Calculated properties

tetragonal YTiIr2Al (space group I-4m2, #119) | MN15-L | density of states within about 0.4 eV of the Fermi level 0.700 states/eV per atom
HfWTi2O8 (space group P-4m2) | HSE06 | density of states within about 0.4 eV of the Fermi level 0.139 states/eV per atom
Y2Ni4GeSb3 (space group P-4m2), Sn substituting for Sb (4-fold site), 1 in 12 | GGA-PBEsol | density of states within about 0.4 eV of the Fermi level 0.479 states/eV per atom
hexagonal LaRh6Si3Sb (space group P-6m2, #187), neutral missing rhodium atom (4-fold site), 33-atom cell | GGA-PBEsol | density of states within about 0.4 eV of the Fermi level 0.424 states/eV per atom
tetragonal Ta4VC5 (space group I4/mmm, #139) | HSE06 | density of states within about 0.4 eV of the Fermi level 0.335 states/eV per atom
trigonal MgLaAg (space group P31m, #157), substitutional platinum impurity at the silver site (next to 3 La and 6 Mg), 1 in 9 | SG4 | density of states within about 0.4 eV of the Fermi level 0.967 states/eV per atom
WC-type niobium mononitride (space group P-6m2, #187), substitutional lutetium impurity at the niobium site, 1 in 18 | GGA-PBEsol | density of states within about 0.4 eV of the Fermi level 0.268 states/eV per atom
monoclinic Co3Ag2Cu3 (space group Cm, #8) | GGA-PBEsol | density of states within about 0.4 eV of the Fermi level 1.059 states/eV per atom | spin polarisation near the Fermi level -68.26 % | largest spin moment on one atom 1.668 μB
CsCl-type ruthenium monosilicide (space group Pm-3m, #221), substitutional cadmium impurity at the silicon site, 1 in 16 | r²SCAN | density of states within about 0.4 eV of the Fermi level 0.159 states/eV per atom
trigonal Sc3Ru2Pt (space group P-3m1, #164), substitutional silver impurity at the platinum site, 1 in 6 | BEEF-vdW | density of states within about 0.4 eV of the Fermi level 0.436 states/eV per atom
tetragonal Pt4Au5 (space group I4/mmm, #139) | rev-vdW-DF2 | density of states within about 0.4 eV of the Fermi level 0.815 states/eV per atom
HfZr4In (space group P2/m) | HSE06 | density of states within about 0.4 eV of the Fermi level 0.877 states/eV per atom